Y4Te3 (space group #166)
functional: optB88-vdW
enthalpy of formation: -1.21 eV/atom

HfZrTi2O8 (space group Amm2)
functional: r2SCAN meta-GGA
remark: doubtful: it includes the strain energy of another functional's geometry
enthalpy of formation: -3.47 eV/atom

Hf2GeSiO8 (space group #35)
functional: DFT (PBEsol)
enthalpy of formation: -2.86 eV/atom

Mn3Ni3Cd2C2 (space group #99)
functional: PET-OMat-S (machine-learned potential)
enthalpy of formation: 0.01 eV/atom

Cu2SnO4 (space group #227)
functional: DFT-LDA
remark: doubtful: it includes the strain energy of another functional's geometry
enthalpy of formation: -0.99 eV/atom

Ag2LaNdO4 (space group #119)
functional: DFT (PBEsol)
enthalpy of formation: -2.15 eV/atom

ordered InP0.5As0.5 (space group #156)
functional: DFT (PBEsol)
enthalpy of formation: -0.19 eV/atom

ordered Hf0.2Zr0.8N (space group #166)
functional: WC
remark: doubtful: it includes the strain energy of another functional's geometry
enthalpy of formation: -1.95 eV/atom

Y2ScInN4 (space group R3m)
functional: PET-MAD-S 1.6+D3(BJ) (machine-learned potential)
enthalpy of formation: -1.60 eV/atom

Ag4AsH (space group #166)
functional: DFT (PBEsol)
enthalpy of formation: 0.26 eV/atom

Li2Ti3NbO8 (space group #166)
functional: WC
remark: doubtful: it includes the strain energy of another functional's geometry
enthalpy of formation: -2.79 eV/atom

Sr3SiS (space group #156)
functional: MACE-MPA-0 (machine-learned potential)
enthalpy of formation: -0.76 eV/atom

Sn2CSi5 (space group #111)
functional: r2SCAN meta-GGA
enthalpy of formation: 0.40 eV/atom

AuSn2In2 (space group #21)
functional: r2SCAN meta-GGA
enthalpy of formation: -0.08 eV/atom

ZrSi3O8 (space group #8)
functional: DFT (PBEsol)
enthalpy of formation: -2.66 eV/atom

Sr3InMnO6 (space group C2/c)
functional: PBE+U
enthalpy of formation: -2.64 eV/atom

TaW5Mo2 (space group #6)
functional: optB86b-vdW
remark: doubtful: it includes the strain energy of another functional's geometry
enthalpy of formation: -0.04 eV/atom

MoN (space group P63/mmc)
functional: PET-OMat-S (machine-learned potential)
enthalpy of formation: -0.48 eV/atom
observed: MoN (phase not stated): formation enthalpy -17 kcal/mol

L12 AgPt3
functional: DFT (PBEsol)
enthalpy of formation: 0.03 eV/atom

Pb6SeS2Te3 (space group #157)
functional: DFT-LDA
enthalpy of formation: -0.31 eV/atom

ScNbH2 (space group #47)
functional: DFT-LDA
remark: doubtful: it includes the strain energy of another functional's geometry
enthalpy of formation: -0.44 eV/atom

ZrAlPb2 (space group #51)
functional: PET-OMat-S (machine-learned potential)
enthalpy of formation: 0.07 eV/atom

InSb3STe2Se3 (space group #8)
functional: MACE-MPA-0 (machine-learned potential)
remark: doubtful: it includes the strain energy of another functional's geometry
enthalpy of formation: -0.18 eV/atom

NiCuSn (space group #156)
functional: DFT (PBEsol)
enthalpy of formation: 0.12 eV/atom

cubic HfO2
functional: DFT (PBE)
remark: doubtful: it includes the strain energy of another functional's geometry
enthalpy of formation: -3.37 eV/atom
observed: HfO2 (phase not stated): formation enthalpy -271 kcal/mol (298 K)

YScO3 (space group #156)
functional: DFT (PBE)
remark: doubtful: it includes the strain energy of another functional's geometry
enthalpy of formation: -3.46 eV/atom

TaWS4 (space group #164)
functional: r2SCAN+D3(BJ)
enthalpy of formation: -1.10 eV/atom

PbCdS2 (space group #160)
functional: r2SCAN meta-GGA
remark: doubtful: it includes the strain energy of another functional's geometry
enthalpy of formation: -0.60 eV/atom

InBPSb (space group #25)
functional: DFT (PBE)
enthalpy of formation: 0.18 eV/atom

Zr2GeSiO8 (space group #6)
functional: MACE-MPA-0 (machine-learned potential)
enthalpy of formation: -2.76 eV/atom

NaLiV4O10 (space group #6)
functional: PBE+U
enthalpy of formation: -2.40 eV/atom

WSSe (space group P3m1)
functional: PET-OMat-S+D3(BJ) (machine-learned potential)
enthalpy of formation: -0.75 eV/atom